DFT results

Calculations on Y$_2$V$_2$Si$_3$O$_{12}$ (space group I-42d, tetragonal) with r2SCAN+U+rVV10 yield a formation energy from the elements of -3.2 eV per atom.
With r²SCAN, we obtain for the (110) surface of V5B6 (space group I41/amd) a surface formation energy of 3.4 J/m2.
With r²SCAN, we obtain for MoPO4 (space group Cmcm) a G-modulus of 46 GPa and a Young's modulus of elasticity of 120 GPa.
Experimentally, YSi2 (P6/mmm) has a density of 4.265 g/cm³ (hexagonal, X-ray). Calculations on AlB2-type yttrium disilicide with r²SCAN yield a volumetric mass density of 4.20 g/cc, an E$_{compound}$ − E$_{competing}$ phases of 96 meV atom⁻¹, an E$_{coh}$ per atom of 5.03 eV per atom and a DOS(E$_F$) of 0.61 per eV per atom.
With DD-r2SCANH with spin-orbit coupling, we obtain for SrUO4 (space group Pbcm) a computed electronic band gap of 4.3 eV.
Calculations on Hf$_2$ZrN (space group P6$_3$/mmc, hexagonal) with r²SCAN yield a computed electronic band gap of 0.0 eV.
Calculations on Ni$_4$TiGeRe$_4$Te$_2$O$_{28}$ (space group P312, trigonal) with r²SCAN yield a largest local moment of 1.66 Bohr magnetons, a saturation magnetization of 0.00 T and an energy gain of the FM state over the most stable alternative spin configuration of -3 meV per magnetic atom.
With r²SCAN, we obtain for a (011) slab of Pt$_4$Cu$_2$ZnAl (space group Cmmm, orthorhombic) a work function Φ of 5.1 eV.